Computed values

r²SCAN on r²SCAN+rVV10 geometries run on hydroxylated m-HfO₂(1̄11) slab with 2.3 singly coordinated and 2.3 bridge-bonded OH groups per nm² of surface, surface Hf atom (bonded to 6 O, and to S of the adsorbate; 1.6 Å below the adsorbate-free surface's top heavy atom) beside intact adsorbed thiophene, coverage 0.76 per nm² finished: Bader charge of Hf (ground state) = 2.64 e, Bader charge of Hf (with the core hole, counting its charge) = 2.75 e